Calculated properties

| crystal | symmetry | case | theory | remark | result |
|---|---|---|---|---|---|
| Bi2FeAlO6 | R3 | - | PBE | - | max. atomic spin moment ms 3.722 μB |
| AsAlN2 | No. 156 | - | PET-OMat-S (machine-learned potential) | without LO-TO splitting | highest phonon wavenumber at q = 0 (without LO–TO splitting) 832 cm^-1 |
| PdTe2 | P-3m1 | at 8 GPa | r2SCAN | without LO-TO splitting | highest phonon wavenumber at q = 0 (without LO–TO splitting) 197 cm^-1 |
| CdCu4O5 | No. 119 | - | r2SCAN | - | average volume per atom 12.1 A^3/atom |